With B3LYP-D4/C-PCM with no outer waters, we obtain for the [Cu(C₂H₃N)(H₂O)₅]²⁺ complex in water (octahedral, doublet, ligand bound by 1 N; ligand, in any protonation state: acetonitrile) an interatomic distance from Cu to the ligand's N donor atom of 1.975 Å, a shortest copper–water bond length of 2.019 Å and a longest Cu–OH2 bond length of 2.329 Å.